crystal  system  functional  remark  result
Ru(0001), with a quarter layer of O in hcp hollows (2×2)  S atom (in OS; bonded to O, and to 2 Ru of the surface) of reacted SOCl2 (split into OS (on Ru) and 2 × Cl (on Ru)), coverage 0.99 per nm²  r2SCAN ΔSCF on r2SCAN+rVV10 geometries  other products may be lower  S 2p3/2 XPS peak position on a Fermi-referenced binding-energy scale calibrated with one measured line 162.86 eV
α-cristobalite SiO2(101) with 4.9 single silanols per nm²  S atom (bonded to O and Si of the surface) of reacted atomic S (turned into HOS (with OH from the slab, on Si)), coverage 0.61 per nm²  r2SCAN ΔSCF on r2SCAN+rVV10 geometries  its lab check passed, but had no case like this; other products may be lower  S 2p3/2 binding energy (referenced to the vacuum level of the adsorbate-free surface, calibrated to one measured line) 169.55 eV